Simulation summary

Crystal	Case	Functional	Remark	Energy of molecular adsorption, with negative values meaning bound [eV]
amorphous SiO2 surface bearing 4.1 OH groups per nm²	TiI4 adsorbed on a full inhibitor layer of (dimethylamino)trimethylsilane (bound by SiMe3(NMe2) + H* → SiC3H9* + C2H7N; 2.8 per nm²), less one molecule per cell,, A = 1.45 nm² per cell	rev-vdW-DF2//r2SCAN+rVV10	not checked against measurements; one patch of a glass that a learned potential made; the slab has a lower form	-0.51
clean (100)-oriented TiN surface	W(CO)6 adsorbed on a full inhibitor layer of aniline (bound by aniline → C6H6N* + ½ H2; 4.5 per nm²), less one molecule per cell,, A = 1.78 nm² per cell	optB88-vdW//r2SCAN+rVV10	not checked against measurements	-0.76
clean (110)-oriented NiAl surface	HfCl4 adsorbed on a full inhibitor layer of butanethiol (bound by BuSH → C4H9S* + ½ H2; 6.5 per nm²), less one molecule per cell,, A = 0.92 nm² per cell	r2SCAN+rVV10	not checked against measurements; the reference layer relaxed to a lower form	-0.38
bare W(110)	methoxo(methyl)bis(methylcyclopentadienyl)hafnium adsorbed on a full inhibitor layer of aniline (bound by aniline → C6H6N* + ½ H2; 2.7 per nm²), less one molecule per cell,, 1.48 nm² cell	rev-vdW-DF2//r2SCAN+rVV10	not checked against measurements	-1.02
bare Ru(0001)	tricarbonyl(trimethylenemethane)ruthenium adsorbed on a full inhibitor layer of butanoic acid (bound by nPrCOOH → C4H7O2* + ½ H2; 6.3 per nm²), 1.57 nm² cell	optB88-vdW//r2SCAN+rVV10	not checked against measurements	-0.46
bare Co(0001)	bis(cyclopentadienyl)cobalt adsorbed on a full inhibitor layer of butanethiol (bound by BuSH → C4H9S* + ½ H2; 6.1 per nm²), less one molecule per cell,, 1.47 nm² cell	optB88-vdW//r2SCAN+rVV10	not checked against measurements; its electronic state is in doubt	-0.68
amorphous HfO2 with 6.7 OH per nm², carrying the product of Ru(chd)(CO)3 → Ru(chd)(CO)2* + CO	H2 adsorbed, 1.19 nm² cell	HSE06-D3(BJ)//r2SCAN+rVV10	not checked against measurements; one patch of a glass that a learned potential made	-0.12
bare Mo(110)	H2 adsorbed on a full inhibitor layer of HCOOH (bound by HCOOH → CHO2* + ½ H2; 7.2 per nm²), 1.54 nm² cell	optB88-vdW//r2SCAN+rVV10	r2SCAN+rVV10 missed its lab check on layers' densities and losses	-0.13
GaN(0001), with OH on three in four of the top Ga atoms and H2O on the rest	MoCl5 adsorbed, 1.05 nm² cell	HSE06-D3(BJ)//r2SCAN+rVV10	not checked against measurements; a lower, reacted state exists; includes a surface proton's move; the polar slab has an unscreened field; the slab has a lower form	-2.20
amorphous MoO3 with 4.1 OH per nm² (a model of molybdenum's native oxide), carrying the product of Mo(MeCp)(CO)2(NO) → Mo(MeCp)(CO)(NO)* + CO	H2 adsorbed, A = 1.46 nm² per cell	rev-vdW-DF2//r2SCAN+rVV10	not checked against measurements; one patch of a glass that a learned potential made; the precursor's own reaction is doubtful	-0.08
amorphous Al2O3 with 7.2 OH per nm²	bis(acetylacetonato)dioxomolybdenum adsorbed on a full inhibitor layer of bis(dimethylamino)dimethylsilane (bound by SiMe2(NMe2)2 + H* → SiC4H12N* + C2H7N; 1.8 per nm²), 1.11 nm² cell	rev-vdW-DF2//r2SCAN+rVV10	not checked against measurements; crowded by its periodic images; one patch of a glass that a learned potential made; the slab has a lower form	-0.68
native oxide of Co metal (wurtzite CoO(0001) model, 5.7 bridging OH groups per nm²)	bis(ethylcyclopentadienyl)ruthenium adsorbed on a full inhibitor layer of 3-hexyne (bound by hexyne + H* → C6H11*; 2.8 per nm²), less one molecule per cell,, A = 1.40 nm² per cell	optB88-vdW//r2SCAN+rVV10	not checked against measurements; this method nearly closes the oxide's gap	-1.17
native-oxide model for ruthenium consisting of a disordered RuO2 layer on Ru(0001) with 3.8 OH per square nanometre	trimethylaluminium adsorbed, A = 1.57 nm² per cell	optB88-vdW//r2SCAN+rVV10	not checked against measurements; a lower, reacted state exists; includes a change of the surface's moments; includes a rearrangement of the surface; its electronic state is in doubt; one patch of a glass that a learned potential made	-1.88
(2×1)-reconstructed Si(100) with each dimer capped by one OH and one H (OH groups all on the same side of the row)	MoOCl4 adsorbed, A = 1.18 nm² per cell	HSE06-D3(BJ)//r2SCAN+rVV10	not checked against measurements; an electron probably moves on adsorption; its electronic state is in doubt	-1.40
bare Cu(111)	tricarbonyl(trimethylenemethane)ruthenium adsorbed on a full inhibitor layer of butyl(dimethylamino)dimethylsilane (bound by SiMe2(nBu)(NMe2) → SiC8H20N* + ½ H2; 1.3 per nm²), less one molecule per cell,, 1.48 nm² cell	r2SCAN+rVV10	not checked against measurements	-1.19
clean NiSi(010) (Pnma setting, b the shortest axis)	MoO2Cl2 adsorbed on a full inhibitor layer of butanethiol (bound by BuSH → C4H9S* + H*; 4.4 per nm²), less one molecule per cell,, A = 1.13 nm² per cell	r2SCAN+rVV10	not checked against measurements; it binds more strongly between the inhibitors; the reference layer relaxed to a lower form; the slab has a lower form	-0.69